Calculated properties

Formula; Symmetry; Case; Theory; Remark; Result
B3-type AlN with cation-site occupancies of 12.5% Li and 25% Si; -; stress-free, one quasi-random Al30Si12Li6N48 cell; PBEsol; not checked against measurements; unit-cell parameter a 4.334 Å
uncovered (110) face of tungsten; -; "C atom (bonded to 3 H and N; one of 6 alike) of intact adsorbed SiH(NMe2)3, coverage 0.88 per nm²"; PBEsol ΔSCF on r2SCAN+rVV10 geometries; "not checked against measurements; at best metastable, as a reacted form is lower"; ΔBE(C 1s) vs. C bonded to 3 H and N in SiH(NMe2)3(g) (adsorbate-free surface work function added) -0.63 eV
clean Si₀.₅Ge₀.₅(001)-(2×1) surface of a layer commensurate with the silicon lattice (−2.0% in-plane strain); -; "reaction AsH3(g) → AsH2* + H* (dissociative adsorption; AsH2 goes to the Si atom and H to the Ge atom) at the two atoms of one dimer (bare Si and bare Ge), 2.36 nm² cell"; transition-state theory on r2SCAN+rVV10; "this method missed its lab check on barriers; one random arrangement of the alloy"; "log10(rate/s⁻¹) per free site from the gas at 1 Torr, 400 °C 4.1; log10(rate/s⁻¹) per free site from the gas at 1 Torr, 600 °C 3.8; log10(rate/s⁻¹) per free site from the gas at 1 Torr, 800 °C 3.6; log10(rate/s⁻¹) per free site from the gas at 1 Torr, 1000 °C 3.5; log10(k/s⁻¹) from the adsorbed state at 400 °C 7.8; log10(k/s⁻¹) from the adsorbed state at 600 °C 8.9"
MnCl₂ (bulk); R-3m; etch reaction MnCl2(s) + 2 THF(g) → MnCl2(THF)2(g); r2SCAN+rVV10; -; overall reaction energy per atom removed 0.34 eV